At the HISS level, O vacancy in the vicinity of the a-InGaZnO$_{4}$/a-Al$_{2}$O$_{3}$ interface (z = 2.5 Å into a-InGaZnO$_{4}$ (z = 0 at interface 2), bonding neighbors: 1 Ga, 2 In, 1 Zn) (remark: one site in one model; a nearby site is lower; a lower state of another sort isn't counted; not converged with the cell's size; a lower structure may be missing; the same calculation in HSE06 missed its lab check) shows an effective correlation energy U (charge +1) of -2.48 eV. At the rev-vdW-DF2 level, one Y atom on free-standing monolayer 1H-TaS2 with O in place of one S of the upper face (at the transition state for passing through) shows a height above the sheet's mid-plane of -0.86 Å, a Bader charge of Y of 1.85 e, a Hirshfeld moment of Y of 0.00 μB, a net spin moment of 0 μB, a shortest Y-O distance of 2.29 Å and a shortest Y-S distance of 2.48 Å. At the RPBE level, diffusion of the Al vacancy along the Σ5 (310)[001] symmetric tilt grain boundary in L12 Al3Sc (remark: not checked against measurements) shows a migration barrier (along [001]) of 0.71 eV, a migration barrier (along [1-30]) of 1.37 eV, a migration barrier in the easiest direction minus the bulk's of -0.20 eV and a migration barrier in the easiest direction minus the bulk's, plus the segregation energy of -1.13 eV. According to HSE06, an Al$_{Sc}$ center in cubic scandium oxide (ground-state structure at each charge state q) (remark: not checked against measurements) has a change in formation energy at a hydrostatic volume change of -1.5% (charge 0) of -145 meV, a change in formation energy at a hydrostatic volume change of +1.5% (charge 0) of 138 meV, a change in formation energy at -2% biaxial strain in the (001) plane in the most favourable orientation (charge 0) of -218 meV, a change in formation energy at +2% biaxial strain in the (001) plane in the most favourable orientation (charge 0) of 204 meV, a change in formation energy at -1% strain under uniaxial stress along [110] in the most favourable orientation (charge 0) of -49 meV and a change in formation energy at +1% strain under uniaxial stress along [110] in the most favourable orientation (charge 0) of 32 meV. At the B2GP-PLYP-D3(BJ)//ωB97X-D3(BJ) level, the polar dissociation of an isolated MoOCl molecule to MoCl⁺ and O⁻ by electron impact (remark: not checked against measurements) shows a thermochemical threshold energy at 0 K of 13.06 eV. According to LC-ωPBE-D3(BJ)/SMD//B3LYP-D4 with no outer waters, the aqueous conversion of [FeCl2(H2O)4] (octahedral, quintet) to [FeCl2(H2O)2] (tetrahedral, quintet) (H₂O(l) used to balance the equation) (remark: not checked against measurements) has a standard Gibbs energy change at 25 °C of -16.2 kJ/mol. According to rev-vdW-DF2, Ru(PF3)3 adsorbed on Ru(0001) (remark: some starts fell apart, so it may be short-lived) has a shortest bond from adsorbate Ru to surface Ru of 2.67 Å, a Ru-P bond length within the adsorbate of 2.20 Å and a F-P bond length within the adsorbate of 1.58 Å. At the LAK + Landauer transport level, W impurity at the bcc Mo Σ9 (114)[1-10] symmetric tilt GB (substitutional at Mo site, 1.19 solute atoms/nm²) (remark: the same calculation in r2SCAN missed its lab check on pure metals' clean boundaries; the solute hardly binds there; the solute's site lies off the boundary plane; may not be converged) shows a specific resistance added to the clean boundary's of 0.001 fΩ m², a specific resistance of 0.959 fΩ m², a mean electron reflection probability of 53.2 % and a Landauer conductance per area of 0.5544 ×10¹⁵ S/m².